Calculated properties

α-cristobalite SiO2(101) with 4.9 single silanols per nm², etch step (*O)SiF3 + PF5(g) → *OPF4 + SiF4(g) (PF5 breaking the last Si-O back bond; once the site has reacted with 2 HF), 1.63 nm² cell by RPBE//r²SCAN+rVV10 (remark: r2SCAN+rVV10 missed its lab check on barriers) → Ea (from the adsorbed state) 3.34 eV, energy of the transition state with respect to the infinitely separated reactants 3.56 eV, ΔE‡_rev (adsorbed products → TS) 3.44 eV, overall energy barrier (largest increase from any state to a subsequent one, including desorption) 3.56 eV
Si(100)-(2×1):H with one H on each dimer atom, etch step Br2(g) → Br (on its neighbour Si) + Br (on the site's own Si), with the surface's Si-Si parted (the first reaction of Br2 near the Si-Si back bond of (*Si)2(*SiH)SiH), A = 1.18 nm² per surface cell by rev-vdW-DF2//r²SCAN+rVV10 (remark: r2SCAN+rVV10 missed its lab check on barriers; another bond may react more easily) → Ea from the adsorbed state 0.36 eV, ETS − E_separated reactants -0.03 eV, Eb,rev 2.41 eV, overall barrier height, max(Ej − Ei) for state j after state i 0.36 eV
uncovered monoclinic HfO2 (001), etch step *OH + *OH → *O + H2O(g) (H2O forming from OH and a neighbouring OH; once the site has reacted with 2 HBr), A = 1.06 nm² per surface cell by RPBE//r²SCAN+rVV10 (remark: not checked against measurements; the initial surface may have a lower form; the surface is metastable, as it has a lower form) → activation energy 1.22 eV, overall barrier including desorption (largest rise from any state to a later one) 1.22 eV
clean (111) surface of copper, reaction CHO2* → H* + CO2 at a full inhibitor layer of HCOOH (bound by HCOOH → CHO2* + ½ H2; 6.7 per nm²), slab cell with a surface area of 1.48 nm² by RPBE//r²SCAN+rVV10 (remark: r2SCAN+rVV10 missed its lab check on layers' densities and losses; a higher saddle may lie on the way; other bonds change too) → activation barrier 0.66 eV
a-SiO_x with x = 1.5 (simulation cell: Si44O66), reaction Si-Si + NH3 → Si-NH2 + H-Si of one molecule with one Si-Si bond, average of 3 typical bonds by r²SCAN on r²SCAN+rVV10 geometries (remark: barely checked against measurements; the glass is a bond-switching model; probably about 0.2 eV too low, to judge by coupled cluster on molecules; many such bonds gave no path; at some sites it includes the molecule's move from another atom, where it may react more easily) → energy barrier relative to the most stable pre-reaction complex at the bond 3.08 eV
OH-terminated α-Al2O3(0001) with a bridging-OH coverage of 15.3 per nm², reaction O-H* + AlCl3 → O-AlCl2* + HCl (first ligand exchange), lateral cell area of 1.37 nm² by ωB97M-V//r²SCAN+rVV10 (remark: r2SCAN+rVV10 missed its lab check on barriers) → Ea from the adsorbed state 1.20 eV, ETS − E(separated reactants) -1.79 eV, ΔE‡_rev (adsorbed products) 0.37 eV, overall energy barrier including desorption (largest rise from any state to a later one) 1.34 eV
hydroxylated monoclinic ZrO2(-111) with 4.5 bridging OH nm⁻², reaction MoOF4 → MoOF3* + F*, slab cell with a surface area of 1.33 nm² by r²SCAN+rVV10 (remark: this method missed its lab check on barriers; includes a rearrangement of the surface) → activation barrier relative to the adsorbed state 1.44 eV
a-Ta2O5 with an OH site density of 4.7 sites/nm², reaction O-H* + Ru(acac)2(CO)2 → O-Ru(acac)(CO)2* + Hacac (Ru(acac)2(CO)2 = bis(acetylacetonato)dicarbonylruthenium), slab cell with a surface area of 1.27 nm² by optB88-vdW//r²SCAN+rVV10 (remark: r2SCAN+rVV10 missed its lab check on barriers; crowded by its periodic images; one patch of a glass that a learned potential made; the saddle may be that of another motion; the slab has a lower form) → activation barrier relative to the adsorbed state 1.42 eV, energy of the transition state with respect to the separated reactants -0.49 eV
non-crystalline In2O3, reaction In-O + H2O → In-OH + H-O of one molecule with one In-O bond, for cleavage of one 2.07 Å bond chosen for its low transition- and final-state energies, with attack on In bound to 5 O and the leaving O bridging 3 In at 90° and 143° to the cleaved bond by r²SCAN+rVV10 (remark: barely checked against measurements; a learned potential made the glass; other bonds change too; probably about 0.2 eV too low, to judge by coupled cluster on molecules; the search is unsure in glasses with a metal; includes the molecule's move from another atom, where it may react more easily; the attacked bond doesn't fully break; a higher saddle may lie on the way) → energy barrier relative to the most stable pre-reaction complex at the bond 0.11 eV
TiN(111), with a full layer of O in the places of the next N, and H on one O in three, reaction O-H* + MoCp2H2 → O-MoH(C5H5)2* + H2 (MoCp2H2 = bis(cyclopentadienyl)dihydridomolybdenum), 0.93 nm² cell by optB88-vdW//r²SCAN+rVV10 (remark: r2SCAN+rVV10 missed its lab check on barriers; from a constrained structure, not a true saddle) → activation barrier relative to the adsorbed state 1.06 eV, energy of the transition state with respect to the separated reactants -0.12 eV
hydrogenated amorphous silicon carbide (SiC:H) with 42% H (modelled as Si40C44H60), reaction Si-Si + NH3 → Si-NH2 + H-Si of one molecule with one Si-Si bond, at one 2.33 Å bond picked as typical, with the attacked Si bonded to 1 H, 1 C and 2 Si, and the leaving Si to 3 C and 1 Si at angles of 99°, 103° and 114° to the bond by rev-vdW-DF2 on r²SCAN+rVV10 geometries (remark: barely checked against measurements; the glass is a bond-switching model; other bonds change too; probably about 0.2 eV too low, to judge by coupled cluster on molecules) → energy barrier relative to the most stable pre-reaction complex at the bond 1.71 eV
amorphous sp²-bonded BN, reaction B-N + NH3 → B-NH2 + H-N of one molecule with one B-N bond, at one 1.46 Å bond picked as typical, with the attacked B bonded to 3 N, and the leaving N to 3 B at angles of 106° and 128° to the bond by rev-vdW-DF2 on r²SCAN+rVV10 geometries (remark: barely checked against measurements; the glass is a bond-switching model; other bonds change too; probably about 0.2 eV too low, to judge by coupled cluster on molecules; the highest of 2 saddles; the molecule is no longer intact at the start) → energy barrier relative to the most stable pre-reaction complex at the bond 1.66 eV